Computed values

| Crystal | Case | Method | Remark | Site-averaged Si 2p XPS binding energy shift from the mean peak position inside the Si (initial-state approximation) [eV] | Minimum Si 2p binding energy shift without final-state screening, measured from the average line inside the silicon [eV] | Highest initial-state silicon 2p binding energy minus the corresponding mean inside the Si [eV] |
|---|---|---|---|---|---|---|
| HfO2-on-SiO2 dielectric stack on the (001) surface of silicon | model's 80 Si atoms bonded to four Si in the Si in a stack | PBEsol on HSE06 geometries | atoms' shifts narrowly missed their lab check; one small model of the interface; the frozen core made Si's shifts 12% too large in test molecules | -0.05 | -0.56 | 0.17 |
| SiO2 on Si(001) under 1.5% biaxial tension | model's 26 Si atoms bonded to four O in the amorphous SiO2 in a stack | PBEsol on HSE06 geometries | atoms' shifts narrowly missed their lab check; one small model of the interface; the frozen core made Si's shifts 12% too large in test molecules; includes this model's interface dipole | 1.55 | 1.06 | 1.97 |